Calculated properties

| formula | space group | functional | magnetic moment per atom [Bohr magnetons per atom] |
|---|---|---|---|
| Ag$_{3}$AsSe$_{4}$ | Pmn2$_{1}$, #31 | r²SCAN+rVV10 | 0.00 |